Calculated properties

compound  symmetry  method  result
Cs2SiTe3  C2/m  DFT (r2SCAN)  atomic volume 46.1 Å^3/atom
GaAs with 1.2×10¹⁴ cm⁻³ Ge at +0.44% strain  -  effective-mass theory with HSE06 parameters and dopant level, in ionisation statistics  carrier freeze-out point 45.8 K
Sr₃ScRhO₆  R-3c  DFT (LDA)  ρ 5.96 g/cm³
ZrSiSb  P4/nmm  r²SCAN+rVV10  atomic volume 20.2 Å^3/atom